DFT results

We ran r²SCAN on a two-dimensional (2D) nanosheet of germanium selenide (biaxially strained in plane by +0.5%) and found that its E(ε) − E(0) is 0.102 meV atom⁻¹ and its average in-plane stress (tensile positive) is 0.253 N/m.